Simulation summary

PBEsol+DMFT run on CrGeF4 [C2/c, #15] (remark: not the ground state) finished: maximum PM-phase persistent d-shell moment = 3.933 Bohr magnetons, largest instantaneous d-shell magnetic moment = 3.959 Bohr magnetons